| Compound | Symmetry | System | Functional | Result |
|---|---|---|---|---|
| ZnC4H4SeS3 | P1, No. 1 | - | HSE06 | computed smallest direct gap 2.988 eV |
| double perovskite Ca3WO6 | - | +2.4% biaxial strain in the (100) plane | HSE06 | computed smallest direct gap 4.938 eV; total energy per atom referenced to zero strain 11.02 meV/atom; mean biaxial stress (tension positive) 5.554 GPa |